Simulation summary

Task: estimate the r2SCAN+rVV10 result for a surface Ti atom (bonded to 8 Si, and to F of the adsorbate; 0.1 Å above the adsorbate-free surface's top heavy atom; one of 2 alike) beside intact adsorbed BF3 on bare C54-TiSi2(001) (coverage 0.64 per nm²) (remark: the thin slab distorts; the surface is metastable, as it has a lower form).
Answer: d$_{min}$(Ti–Si) 2.59 Å, length of the longest titanium–silicon bond 2.85 Å and Ti(surface)-F(adsorbate) bond distance 2.20 Å